Computed values

Q: What does r2SCAN give for a Ga atom (bonded to 5 O; to 4 O without the defect; 3.14 Å from the defect) at an O vacancy holding one H (charge -1; as H on metal; the missing O was bonded to 2 Ga and 1 Zn; nearest metals In at 1.8 Å, Zn at 2.1 Å, Ga at 2.7 Å, In at 3.0 Å and Ga at 3.1 Å) in amorphous In-Ga-Zn oxide (In:Ga:Zn = 1:1:2) (remark: not checked against measurements; a learned potential made the glass; it may ionize in a larger cell; metals trap two of the electrons, and in HSE06 such forms are almost never as stable as charge +1; without the cell's charged background, about 0.2 eV higher per unit of positive charge; with the core hole its sign may differ)?
A: The initial-state Ga 1s binding energy relative to the average for gallium in the defect-free film is -0.32 eV and the initial-state chemical shift of the Ga 1s XPS binding energy from the same atom's defect-free value is -0.61 eV.

Task: estimate the r2SCAN result for a Ga atom (bonded to 4 O; 3.61 Å from the defect) at an O vacancy (charge +2; the missing O was bonded to 1 In and 3 Zn; nearest metals Zn at 1.8 Å, Zn at 2.7 Å, In at 3.1 Å, Zn at 3.5 Å and Ga at 3.6 Å) in amorphous indium gallium zinc oxide with an atomic ratio of In:Ga:Zn = 2:1:2 (remark: not checked against measurements; a learned potential made the glass; includes a lasting rearrangement of the glass; without the cell's charged background, about 0.2 eV higher per unit of positive charge; with the core hole its sign may differ).
Answer: initial-state Ga 1s binding energy relative to the average for gallium in the defect-free film -0.15 eV and initial-state chemical shift of the Ga 1s XPS binding energy from the same atom's defect-free value -0.15 eV